Calculated properties

Crystal & Symmetry & Case & Theory & Remark & Result \\
\hline
corundum (aluminum(III) oxide) & - & chlorine–carbon complex (ClO–CAl), charge +1, C1 symmetry, local vibrational mode: the highest of 3, mainly a stretch of O-C & r2SCAN & its lab check passed, but had no case like this & harmonic wavenumber 1163 cm-1; harmonic LVM frequency (defect carbon as ¹³C instead of ¹²C) 1133 cm-1; ω$_{harm}$ (¹⁶O→¹⁸O, one O at 1.36 Å from defect C) 1147 cm-1 \\
C interstitial near the 4H-SiC(11$\bar{2}$0)/nitrided SiO$_2$ interface & - & 0.9 Å into the 4H-SiC from interface 2, bonded to 1 C + 2 Si at charge +2, bonded to 4 Si at charge -2 & HSE06 & one site in one model; the defect moves or rebonds away from this site; not converged with the cell's size; this method missed its lab check; includes rebonding & ΔQ between the relaxed geometries of charge states 0 and -2 8.8 amu^½ Å \\
Ga3AlP4 & P-43m & interstitial H, an ordered alloy & DD-RSH-CAM & a lower state may be missing; this method missed its lab check & ε(+/−) − E$_v$ 1.33 eV; E$_c$ − ε(+/−) 1.04 eV \\
gaseous CoCp(CO)(NMe3) & - & name: carbonyl(cyclopentadienyl)(trimethylamine)cobalt & binary-encounter-Bethe (BEB) theory on Hartree-Fock orbitals with an ωB97M-V threshold & not checked against measurements; a ground state's spin is unsure & Maxwellian EII rate coefficient at kT_e = 2 eV 1.5e-15 m³/s; Maxwellian EII rate coefficient at kT_e = 3 eV 7.5e-15 m³/s; Maxwellian EII rate coefficient at kT_e = 5 eV 3.6e-14 m³/s; Maxwellian EII rate coefficient at kT_e = 10 eV 1.7e-13 m³/s \\
pristine NiSi(010) in the Pnma setting with b as the smallest lattice parameter & - & surface Si atom (bonded to 4 Ni and Si, and to N of the adsorbate; 0.1 Å above the adsorbate-free surface's top heavy atom; one of 2 alike) beside intact adsorbed Hf(NEtMe)4, coverage 0.44 per nm² & r2SCAN ΔSCF on r2SCAN+rVV10 geometries & its lab check passed, but had no case like this; the thin slab distorts; the surface is metastable, as it has a lower form & binding energy of the Si 2p3/2 photoemission line (zero at the Fermi level, calibrated using one measured line) 99.75 eV; Si 2p3/2 chemical shift referenced to the substrate's own Si 2p3/2 line 0.18 eV; Si 2p3/2 CLS in the initial-state approximation, relative to the substrate peak 0.07 eV; core-hole screening contribution to the Si 2p3/2 BE shift relative to the substrate signal 0.11 eV \\
α-cristobalite SiO$_2$(101) with 4.9 Q³ silanols/nm² & - & C atom (bonded to 3 H and C; one of 3 alike) of intact adsorbed Al(OEt)3, coverage 0.61 per nm² & HSE06 ΔSCF on r2SCAN+rVV10 geometries & its lab check passed, but had no case like this & binding energy E$_b$ of the carbon 1s level with respect to the vacuum level of the surface without adsorbates (calibrated to one measured line) 290.09 eV \\
h-boron nitride & P6$_3$/mmc, No. 194 & silicon–oxygen complex (SiB–ON), at the measured lattice, charge -2 & r2SCAN & such values missed their lab check, which had only other elements & initial-state B 1s ΔBE referenced to the defect-free host (1 atom, distance to defect center 1.9 Å, algebraic minimum over 2 nonequivalent sites at that distance) -1.78 eV; initial-state ΔE$_B$(B 1s) w.r.t. perfect crystal (one atom at r = 1.9 Å from defect center, higher-valued of 2 site types at this r) -0.88 eV; initial-state ΔBE(B 1s) vs. defect-free crystal (single atom at r = 2.5 Å from defect center) -1.49 eV; initial-state ΔBE(B 1s) vs. defect-free crystal (single atom at r = 2.9 Å from defect center) -1.39 eV; initial-state ΔBE(B 1s) vs. defect-free crystal (single atom at r = 3.0 Å from defect center) -2.38 eV; initial-state ΔBE(B 1s) vs. defect-free crystal (single atom at r = 3.1 Å from defect center) -1.15 eV \\
gaseous SbEt & - & name: ethylantimony & binary-encounter-Bethe (BEB) theory on G0W0 levels//ωB97X-D3(BJ) & not checked against measurements & 70 eV total electron ionisation (EI) cross-section 11.3 Å²; 100 eV total electron ionisation (EI) cross-section 10.5 Å²; 200 eV total electron ionisation (EI) cross-section 7.83 Å²; 500 eV total electron ionisation (EI) cross-section 4.37 Å²; 1000 eV total electron ionisation (EI) cross-section 2.60 Å² \\
a single Bi adatom on Re(0001) & - & - & PBEsol & the same calculation in r2SCAN+rVV10 missed its lab check on metal adatoms & adatom binding energy relative to the free atom (negative = bound) -4.105 eV \\
Ge(100)-(2×1), with one H on each dimer atom & - & reaction Ge-H* + WF6 → Ge-F* + WHF5 (ligand's swap with surface hydrogen), 1.28 nm² cell & r2SCAN+rVV10 & - & formed Ge-F bond length in the final state (FS) 1.76 Å \\
perovskite cell of 8 SrHfO$_3$ units with co-substitution of 1 Sr by Na and 1 O by F & - & lowest arrangement found, stress-free, space group Pm, pseudocubic axes a ≤ b ≤ c, single domain at 0 K and fixed strain & r2SCAN+rVV10 with PBEsol's Born charges and ε∞ & this method missed its lab check; its force constants are noisier than usual & average static dielectric constant 26.3; a-axis static dielectric constant 26.1; static relative permittivity along the b axis 27.3; static ε$_r$ along c 25.5 \\
Mg-Zr co-doped wurtzite AlN with 8.33% Mg and 8.33% Zr on the cation sites & - & (0001) film at +3% biaxial strain, one quasi-random Al40Mg4Zr4N48 cell, uniform polarization reversal through the layered hexagonal structure & r2SCAN & the same calculation in r2SCAN+rVV10 missed its lab check; real films switch at far lower fields & intrinsic coercive field from the maximum slope of the switching path, forward 16.6 MV/cm; homogeneous-switching coercive field from the path's steepest slope, backward 16.6 MV/cm \\